First-principles data

TaMoS₄ in Pm
functional: r²SCAN+rVV10
mean Bader charge (Ta): 1.89 e
mean Bader charge (Mo): 1.30 e
mean Bader charge (S): -0.80 e